Computed values

monoclinic Mg₂FeWO₆ in P2₁/c, no. 14 by r²SCAN+U → site-averaged Fe spin moment (incl. induced contributions) 4 Bohr magnetons
tetragonal CaAl₂Te₄ in P4/nbm, no. 125 by r²SCAN+rVV10 → energy offset between the first and second valence bands 0.04 eV
Mn3CoRh12 in P4/mmm by r²SCAN → mean Bader charge on manganese atoms 0.92 e, mean Bader charge on cobalt atoms 0.51 e, mean Bader charge on rhodium atoms -0.27 e
Ba3Ga2Sn2 in Immm by r²SCAN → plasma energy ħω_p 2.06 eV, vF,rms 4.30 ×10⁵ m/s, ρ·λ 51.1 ×10⁻¹⁶ Ω m², smallest intraband plasma frequency 0.83 eV, maximum plasma frequency 2.72 eV, figure of merit ρλ along the optimal transport axis 30.2 ×10⁻¹⁶ Ω m²
La2Ni2GeAs in P-6m2 by r²SCAN → cell volume per atom 20.9 Å³ per atom
CrP2 in Cmc21 by r²SCAN → E_f -0.33 eV per atom
orthorhombic Ti₂Co₂Ga in Immm, no. 71 by r²SCAN → bare conduction-electron plasma energy Ep 3.45 eV, lowest principal unscreened plasma frequency 2.68 eV, ħω of the lowest plasmon 15.62 eV, solar absorptance of an opaque sample 43 %, daylight transmittance of a 10 nm film 15 %, hyperbolic bandwidth 0.00 eV
orthorhombic Ca₅MgPd₆ in Immm, no. 71 by r²SCAN → Mg-site Vzz -0.26 ×10²¹ V/m², EFG asymmetry parameter η at the Mg site 0.41, absolute value of the nuclear quadrupole coupling constant of magnesium 1.25 MHz, highest Mg NQR frequency 0.364 MHz
monoclinic Hf₄Pt₃Au in Pm, no. 6 by r²SCAN → average Bader volume per Hf atom 13.4 Å3, average Bader volume per Pt atom 24.6 Å3, average Bader volume per Au atom 24.2 Å3
monoclinic Mg₁₂Ag₂Ga₅ in C2/m, no. 12 by r²SCAN → DOS(EF) 0.31 per eV per atom
monoclinic Li₃MnCl₆ in P2₁/c, no. 14 by HSE → theoretical band-gap energy 2.19 eV
rhombohedral In₆ReO₁₂ in R3̄, no. 148 by r²SCAN shifted to the HSE06 gap → theoretical excess of the optical onset over the energy gap 0.05 eV, photon energy hν at the 10 per micron onset of direct absorption 3.84 eV, α at 589 nm (direct transitions only) 3.8 per μm, theoretical maximum power conversion efficiency of a 0.5 μm thick solar cell from direct absorption 19.1 %
orthorhombic RbAgPaTe₃ in Cmcm, no. 63 by r²SCAN+rVV10 → average Bader volume per Rb atom 28.7 Å3, average Bader volume per Ag atom 22.7 Å3, average Bader volume per Pa atom 23.1 Å3, average Bader volume per Te atom 43.7 Å3
monoclinic Cs₂CrP₃O₁₀ in P2₁/c, no. 14 by r²SCAN+U → largest spin magnetic moment in an atom-centered sphere 2.43 Bohr magnetons, mean spin-splitting energy over the uppermost 1 eV of the occupied bands 0.005 eV, average spin splitting within 1 eV above the conduction band minimum 0.005 eV, altermagnetic stabilisation energy, min E_other − min EAM 0.0 meV per magnetic atom
Au13Al5 in C2/m by r²SCAN → plasma energy ħω_p 6.25 eV, vF,rms 9.91 ×10⁵ m/s, ρ·λ 13.0 ×10⁻¹⁶ Ω m², smallest intraband plasma frequency 5.27 eV, maximum plasma frequency 6.70 eV, figure of merit ρλ along the optimal transport axis 11.2 ×10⁻¹⁶ Ω m²
tetragonal Bi₂MgTiO₆ (bismuth magnesium titanate) in P4mm, no. 99 by r²SCAN → cell volume per atom 13.3 Å³ per atom
orthorhombic BaSrMgSb₂ in Cmc2₁, no. 36 by r²SCAN+rVV10 → rigidity modulus 21.0 GPa, modulus of elasticity in tension 52.0 GPa, Poisson's ratio 0.24, D_calc 4.63 g/cm3, bulk modulus under hydrostatic loading 31.2 GPa, Ranganathan–Ostoja-Starzewski anisotropy index 1.0
tetragonal SrAuAl in P4/nmm, no. 129 by r²SCAN → plasma energy ħω_p 4.96 eV, vF,rms 6.69 ×10⁵ m/s, ρ·λ 14.1 ×10⁻¹⁶ Ω m², smallest intraband plasma frequency 1.99 eV, maximum plasma frequency 5.91 eV, figure of merit ρλ along the optimal transport axis 10.1 ×10⁻¹⁶ Ω m²
orthorhombic TaRuZn in Cmcm, no. 63 by r²SCAN → average interband dielectric loss factor ε″ over the 800–2500 nm band 22
orthorhombic CmSeCl in Pnma, no. 62 by r²SCAN → conduction-band effective mass 0.81 m_0
triclinic Li₂CaPuCl₈ in P1̄, no. 2 by r²SCAN+U → minimum lithium–chlorine bond distance d_min 2.33 Å, minimum plutonium–chlorine bond distance d_min 2.57 Å, minimum calcium–chlorine bond distance d_min 2.68 Å
triclinic C₉H₇N₅ in P1̄, no. 2 by r²SCAN+rVV10 → energy offset between the first and second valence bands 0.00 eV
triclinic C₁₁H₂₀PPd in P1̄, no. 2 by r²SCAN+rVV10 → cell volume per atom 8.4 Å³ per atom
tetragonal MgIn₄Sn₄ in I4/mmm, no. 139 by r²SCAN → absolute value of the nuclear quadrupole coupling constant of indium 46.1 MHz, highest In NQR frequency 7.53 MHz, Sn-site Vzz -4.66 ×10²¹ V/m², EFG asymmetry parameter η at the Sn site 0.14
orthorhombic CoPuO₄ in Cmmm, no. 65 by r²SCAN+U → average Bader volume per Co atom 9.3 Å3, average Bader volume per Pu atom 14.0 Å3, average Bader volume per O atom 12.4 Å3
Y4SbTe2Se in P2/m by r²SCAN+rVV10 → DOS(EF) 0.43 per eV per atom
orthorhombic ordered Ba₀.₃₇₅Sr₀.₆₂₅ in Cmmm, no. 65 by r²SCAN → Ba 5d projected DOS at the Fermi level (states/eV per Ba atom) 1.10, Sr 4d projected DOS at the Fermi level (states/eV per Sr atom) 0.77
C12H11Cl2HgNO3 in P-1 by HSE → theoretical band-gap energy 3.45 eV
tetragonal Cs₂HgGeTe₄ in I4̄2m, no. 121 by r²SCAN+rVV10 → absolute value of the nuclear quadrupole coupling constant of germanium 7.53 MHz, highest Ge NQR frequency 1.26 MHz, Te-site Vzz 52.3 ×10²¹ V/m², EFG asymmetry parameter η at the Te site 0.85
hexagonal CaIr₃Si₂ in P6/mmm, no. 191 by r²SCAN → CIE L* 81, CIE 1976 a* coordinate -1, colour coordinate b* 0.00, C* value in CIELAB color space 1
orthorhombic BaCaZnBi₂ in Cmc2₁, no. 36 by r²SCAN+rVV10 shifted to the HSE06 gap → theoretical excess of the optical onset over the energy gap 0.13 eV, photon energy hν at the 10 per micron onset of direct absorption 1.71 eV, α at 589 nm (direct transitions only) 27 per μm, theoretical maximum power conversion efficiency of a 0.5 μm thick solar cell from direct absorption 7.4 %
rhombohedral Sc₄RhAu₂Zn in R3̄m, no. 166 by r²SCAN → bulk elastic modulus 112 GPa